Within harmonic transition-state theory on RPBE//rev-vdW-DF2, the reaction cyclo[CH(O)CHCHCHCH]* → CHCHCHCHCHO* on Ni(111) is found to have a log₁₀ of the forward rate constant k_f (s⁻¹) at 200 °C of 6.8, a log₁₀ of the forward rate constant k_f (s⁻¹) at 300 °C of 8.0, a log₁₀ of the forward rate constant k_f (s⁻¹) at 400 °C of 8.8 and a log10 of the reverse rate constant in s⁻¹ at 300 °C of 5.8. Within ωB97M-V//PBE0-D3(BJ), the gas-phase reaction ZnMe(OEt) → ZnMe(OH) + C2H4 (remark: not checked against measurements) is found to have a ΔH‡ (298 K), one step of 251.5 kJ/mol, a single-step barrier height in Gibbs free energy at 298 K and 1 bar of 251 kJ/mol, a single-step barrier height in Gibbs free energy at 500 K and 1 bar of 251 kJ/mol and a single-step barrier height in Gibbs free energy at 700 K and 1 bar of 250 kJ/mol. Within r2SCAN on r2SCAN+rVV10 geometries, an N atom (in C6H18N3Zr; bonded to 2 C and Zr, and to Zr of the surface; N-C 1.46 to 1.47 Å, N-Zr 2.22 Å, N-surface Zr 2.37 Å) of reacted Zr(NMe2)4 (split into C6H18N3Zr (on O and Zr) and C2H6N (on Zr)) on clean (1̄11) face of ZrO₂ in the monoclinic phase (0.75 nm⁻² coverage) (remark: other products may be lower) is found to have a N Bader charge (ground state) of -1.34 e, a Bader charge of N with the core hole (hole charge included) of -1.23 e and a Bader electrons gained by the adsorbate upon core-hole creation (overestimates the charge transfer) of 0.25. A surface Mo atom (bonded to 10 Mo, and to Cl of the adsorbate; level with the adsorbate-free surface's top heavy atom; one of 5 alike) beside the adsorbed product of the step MoO2Cl* → MoO2* + Cl* (earlier: MoO2Cl2 dissociates at its bond to Cl) on clean (110) surface of molybdenum (0.89 nm⁻² coverage) was studied in r2SCAN on r2SCAN+rVV10 geometries (remark: the product may have lower forms), where its Mo Bader charge (ground state) equals 0.13 e, its Bader charge of Mo with the core hole (hole charge included) equals -0.30 e and its spread of initial-state Mo 3d5/2 binding-energy shifts over like sites (maximum minus minimum) equals 0.11 eV. A surface Si atom (bonded to 3 Si, and to Ga of the adsorbate; 0.1 Å below the adsorbate-free surface's top heavy atom) beside intact adsorbed GaMe3 on bare Si(100), with buckled dimers (p(2×2)) (coverage 0.85 per nm²) was studied in HSE06 ΔSCF on r2SCAN+rVV10 geometries (remark: its lab check passed, but had no case like this; at best metastable, as a reacted form is lower), where its Si 2p3/2 BE (vs. E_vac of the adsorbate-free surface, one-point calibration to experiment) equals 103.70 eV and its Si 2p3/2 BE shift from the substrate signal equals -0.60 eV. Pca2₁ HfO₂ with Zr on 50% of cation sites, the dopants filling neighbouring cation planes one after another along b (mechanically free Hf₁₆Zr₁₆O₆₄ cell, single-domain switching by way of Pbcm, oxygen traversing the cation layers) was studied in r2SCAN+rVV10 (remark: this method missed its lab check; real films switch at far lower fields), where its intrinsic switching field from the maximum slope of the energy path, forward equals 15.7 MV/cm and its E_c (intrinsic, max. path slope, backward) equals 15.7 MV/cm. BuOH adsorbed on bare Co(0001) (molecular adsorption, coverage 1.19 nm⁻²) was studied in vdW-DF2 (remark: the same calculation in r2SCAN+rVV10 missed its lab check), where its electronic adsorption energy ΔE_ads, exothermic negative equals -0.61 eV. Within HSE06 on r2SCAN geometries, an In atom (bonded to 7 O; 3.99 Å from the defect) at interstitial H (charge +1; as a hydroxyl; nearest metals Zn at 2.2 Å, In at 2.6 Å, In at 2.7 Å, In at 2.8 Å and In at 2.9 Å) in amorphous phase of In-Ga-Zn-O with 10:1:1 cation stoichiometry (remark: such values missed their lab check, which had only other elements; a learned potential made the glass) is found to have a quadrupole coupling constant C_Q of ¹¹⁵In of -121 MHz. Within a mean-field microkinetic model on RPBE//rev-vdW-DF2 (worse than guessing on published processes), RhSi growth on the Si-terminated (011) surface of MnP-type RhSi (lattice parameters b < a < c) by thermal ALD with [RhCl(PF₃)₂]2 first and SiH₂Cl₂ second (doses: 10 Pa for 2 s then 100 Pa for 10 s, with 5 s purges) (remark: this model missed its lab check; growth from the precursor alone may be false; some by-products' volatility is assumed; saturation is unsure, as dense layers rebuild the surface; no growth of RhSi; that may be false, as this functional puts deposition too far uphill) is found to have a net Rh GPC at 100 °C of 0.00 atoms/nm², a net Si GPC at 100 °C of 0.00 atoms/nm², a net Rh GPC at 200 °C of 0.12 atoms/nm² and a net Si GPC at 200 °C of 0.070 atoms/nm². Within ωB97M-V//r2SCAN+rVV10, SiMe3(NMe2) adsorbed on bare Ge(100), with buckled dimers (p(2×2)) (molecular adsorption, coverage 0.78 nm⁻²) (remark: the same calculation in r2SCAN+rVV10 missed its lab check) is found to have an electronic adsorption energy ΔE_ads, exothermic negative of -1.62 eV. Within CCSD(T)//ωB97X-D3(BJ), the gas-phase dissociative ionization e⁻ + AsH2(OSiMe3) → AsH2⁺ + OSiMe3 + 2 e⁻ (remark: not checked against measurements) is found to have a thermochemical threshold E_th(0 K) of 12.85 eV. w-AlN:Y with Y at 8.33% of cation sites ((0001) thin film under -3% biaxial strain, one quasirandom Al₄₄Y₄N₄₈ supercell, monodomain state) was studied in r2SCAN+rVV10 (remark: not checked against measurements), where its elastic constant C11 equals 399 GPa, its elastic constant C12 equals 177 GPa, its elastic constant C13 equals 126 GPa, its elastic constant C33 equals 400 GPa and its elastic constant C44 equals 92 GPa. An O atom (bonded to 4 Zn; 3.89 Å from the defect) at an O vacancy (charge 0; the missing O was bonded to 2 In and 2 Zn; nearest metals In at 1.7 Å, Zn at 2.3 Å, In at 2.5 Å, Zn at 2.6 Å and Zn at 3.1 Å) in amorphous In-Zn-O with In:Zn = 1:3 was studied in HSE06 on r2SCAN geometries (remark: such values missed their lab check; a learned potential made the glass; it may ionize in a larger cell; includes a lasting rearrangement of the glass; the sign means little, as η is near 1), where its C_Q(¹⁷O) equals 2.04 MHz. Within transition-state theory on r2SCAN+rVV10, tetrakis(dimethylamido)hafnium adsorbed on a full inhibitor layer of bis(dimethylamino)dimethylsilane (bound by SiMe2(NMe2)2 + H* → SiC4H12N* + C2H7N; 2.0 per nm²) on β-Si3N4(0001) with 6.0 OH and 6.0 NH per nm² (1.50 nm² cell, gas at 10 Pa) (remark: not checked against measurements; the slab has a lower form; with estimated vibrations) is found to have a log10 of the equilibrium site occupancy (fraction of sites) by the intact molecule at 250 °C, neglecting reactions of -10.6. AlF overlayer on IrAl(110) with both Al and Ir exposed (periodic surface cell of 1.02 square nanometres) was studied in r2SCAN+rVV10//rev-vdW-DF2 (remark: not checked against measurements; the surface itself rearranges; at best metastable in rev-vdW-DF2), where its coverage-averaged adsorption energy at 12.7/nm², per adsorbate, negative when stable equals -3.04 eV. Within r²SCAN, interstitial Cu in anatase TiO2 [I41/amd] is found to have a Bader charge of the Cu atom in charge state +3 of 1.30 e, a Bader charge of the Cu atom in charge state +2 of 1.14 e and a Bader charge of the Cu atom in charge state +1 of 0.82 e. Within r2SCAN+rVV10//rev-vdW-DF2, CH₂CN on the Al-terminated (100) surface of RuAl (remark: the same calculation in rev-vdW-DF2 missed its lab check) is found to have an energy of formation from CH₄(g), NH₃(g) and H₂(g) of 2.61 eV. Within r2SCAN+rVV10, substrate-free 1L 2H-WS₂ with one Na adatom (remark: depends on the cell's size; not checked against measurements) is found to have a binding energy of the free neutral atom to the sheet (positive if bound) of 1.18 eV. Pca2₁ Hf₀.₅Zr₀.₅O₂ with 6.25% Y on cation sites, compensated by vacancies on 1.56% of O sites ((001)-oriented film, ε = +2% (biaxial), one Hf₁₅Zr₁₅Y₂O₆₃ special quasirandom structure, monodomain, x1 along the long cell axis, x3 along P referenced to fluorite) was studied in DFT-LDA (remark: not checked against measurements), where its elastic constant C44 equals 82 GPa, its elastic constant C55 equals 73 GPa and its elastic constant C66 equals 104 GPa. Within optB88-vdW//rev-vdW-DF2, the dissociation step Mo(NH₃)(OH)(ad) → Mo(NH₃)(ad) + OH(ad) on β-Mo₂N(001) with mixed Mo/N termination (remark: the same calculation in rev-vdW-DF2 missed its lab check) is found to have a transition-state energy relative to the adsorbed reactant of 0.75 eV. MeCHO adsorbed on TiN(111), with a full layer of NH in the places of the next N (molecular adsorption, coverage 1.08 nm⁻²) was studied in r2SCAN+rVV10 (remark: not checked against measurements; an idealized termination), where its electronic adsorption energy ΔE_ads, exothermic negative equals -0.34 eV. Within HSE, a Si dangling bond (backed by three Si, a model of the Pb1 centre) near the interface of SiO2 on Si(001) (model 4) (0.8 Å into the Si from interface 2) (remark: one site in one model; one charge is only metastable; this method failed its lab check) is found to have an ε(+1/0) − E_VBM, Si of -0.07 eV, a CTL (+1/0) depth below the Si CBM of 1.19 eV, a (+1/0) charge transition level above the VBM of amorphous SiO₂ of 3.87 eV and a (+1/0) charge transition level below the CBM of amorphous SiO₂ of 3.60 eV. Within LAK on r2SCAN geometries, an In atom (neighbours O at 2.13, 2.17, 2.17, 2.22, 2.24 and 2.38 Å; nearest metal Zn at 2.80 Å; 3.72 Å from the defect) at an O vacancy holding one H (charge 0; as H on metal; the missing O was bonded to 3 In and 1 Zn; nearest metals Zn at 1.6 Å, In at 2.1 Å, In at 2.2 Å, In at 3.6 Å and In at 3.6 Å) in amorphous phase of In-Ga-Zn-O with 4:1:1 cation stoichiometry (remark: not checked against measurements; a learned potential made the glass; the isotropic part lacks core polarization; this form is never the stable one in HSE06) is found to have a ¹¹⁵In Fermi contact hyperfine coupling of 55.9 MHz, a ¹¹⁵In HFCC (smallest-magnitude principal component) of 53.2 MHz, an A_mid(¹¹⁵In) (hyperfine principal value of intermediate magnitude) of 53.6 MHz and a strongest principal hyperfine coupling to the indium-115 nucleus of 61.0 MHz. adsorption structure of N₂ on unterminated cubic TaN(100), distorted (molecular adsorption, coverage 0.65 nm⁻²) was studied in r2SCAN+rVV10 (remark: this method missed its lab check; the thin slab distorts; the surface is metastable, as it has a lower form), where its electronic adsorption energy ΔE_ads, exothermic negative equals -0.69 eV.